Crystal & Case & Theory & Remark & ¹⁷O NMR quadrupolar coupling parameter C_Q [MHz] \\
\hline
a-GaZnO (Ga:Zn = 1:5) & O atom (bonded to 4 Zn; 2.99 Å from the defect) at interstitial H (charge +1; as a hydroxyl; nearest metals Zn at 2.5 Å, Zn at 2.5 Å, Zn at 2.6 Å, Zn at 2.8 Å and Zn at 2.9 Å) & HSE06 on r²SCAN geometries & such values missed their lab check; a learned potential made the glass; includes a lasting rearrangement of the glass & 2.06 \\